Computed values

r2SCAN+D4 predicts that the titanium antimonide TiSb2 (I4/mcm) has a shear modulus of 57 GPa and a Young's modulus (Y) of 144 GPa.
r2SCAN+U gives the barium manganese iridium oxide Ba3Mn2IrO9 (R-3m) a shear modulus of 57 GPa and a Young's modulus (Y) of 145 GPa.